DFT results

| Formula | Space group | System | Theory | Remark | Ea(Re, ⊥ c, 300 °C) for net transport, non-tracer [eV] | lg(D⊥c/(cm²/s)) of Re, net-transport non-tracer diffusivity, T = 100 °C | lg(D⊥c/(cm²/s)) of Re, net-transport non-tracer diffusivity, T = 300 °C | lg(D⊥c/(cm²/s)) of Re, net-transport non-tracer diffusivity, T = 400 °C | Frequency factor D0 for net rhenium transport perpendicular to the c axis (not tracer diffusion) [cm²/s] | ΔV* for Re diffusion ⊥ c (net transport, not tracer) [atomic volumes] |
|---|---|---|---|---|---|---|---|---|---|---|
| Re₂Al | I4/mmm | 0.2 at.% Re-rich | r2SCAN + transition-state theory with an assumed prefactor | this method missed its lab check on diffusion in compounds; the path's top is no true saddle, so the barrier is a little low; a lower path may exist | 5.31 | -71.2 | -46.2 | -39.3 | 3 | 1.06 |